Q: What does N12 give for Pd2Pt2Ni4SiGe3 (space group #6) (remark: doubtful: it includes the strain energy of another functional's geometry)?
A: The PdPtNi2Ge2–PdPtNi2Si2 mixing energy (P21/m endmembers as reference) is -2.085 meV/atom.